Simulation summary

| Compound | Space group | Case | Method | Result |
|---|---|---|---|---|
| tetragonal MoV2O6 | P42/mnm, #136 | - | r2SCAN | net magnetization 0.22 μB per atom |
| PbGa2O4 | Cc | - | LDA | calculated energy gap 3.41 eV |
| cubic InAgPdCo | F-43m, #216 | at p = 4 GPa | PBE | net magnetization 0.41 μB per atom |
| Si2GeO6 | C222 | -1% uniaxial strain along [100] | PET-OMat-S (machine-learned potential) | mean atomic volume 14.8 Å³ per atom |